DFT results

According to GGA-PBE, YZnGaO4 (space group R3m) has a formation energy of -2.3 eV per atom.

According to PET-OMat-S (machine-learned potential), NaAg3Cl4 (space group P-43m) has a shear modulus (Hill average) of 3.46 GPa, a Young's modulus (Hill average) of 9.94 GPa, an elastic constant C11 of 28.31 GPa, an elastic constant C12 of 24.74 GPa and an elastic constant C44 of 5.38 GPa.

At the revPBE+D3(BJ) level, NaAuO (space group Pnma) (at 8 GPa) shows a density of states within about 0.4 eV of the Fermi level of 0.161 states/eV per atom.

At the HSE06@PBE level, AlBN2 (space group P3m1) (-3% biaxial strain in the (0001) plane) shows a computed smallest direct gap of 5.497 eV.

At the GGA-PBEsol level, Cd4Zn2S3Se3 (space group P3m1) (+4.5% shear strain between [11-20] and [0001]) shows a hole mass (harmonic mean over directions) of 0.385 m_e, an energy relative to the unstrained cell of 2.559 meV/atom and a shear stress of 0.738 GPa.

At the PET-MAD-S 1.6 (machine-learned potential) level, In5ScN6 (space group P31m) shows a volume of 15 Å³ per atom.

According to GGA-PBEsol, TiWRu3Ni3 (space group Pmm2) (+4.5% biaxial strain in the (100) plane, other dimensions held) has a density of states within about 0.2 eV of the Fermi level of 1.041 states/eV per atom, an energy relative to the unstrained cell of 82.44 meV/atom and a mean in-plane stress, positive in tension of 20.46 GPa.

At the rev-vdW-DF2 level, ordered Cd0.5Mg0.5Se (space group P-6m2) shows a formation energy of -0.7 eV per atom.

At the GGA-PBEsol level, CrSi2 (space group P6422) (+2.4% uniaxial strain along [0001]) shows a computed smallest direct gap of 0.591 eV. Experimentally, unstrained CrSi2 (P6222) has a smallest direct gap of 0.67 eV (optical absorption).

At the GGA-PBE level, Ta2NbWO8 (space group P2/m) shows a volume of 12 Å³ per atom.

At the GGA-PBEsol level, Zr2Ti2CrN5 (space group Immm) shows a volume of 10 Å³ per atom.

At the GGA-PBEsol level, ordered In0.8Ga0.2P (space group R3m) shows a hole mass (harmonic mean over directions) of 0.129 m_e.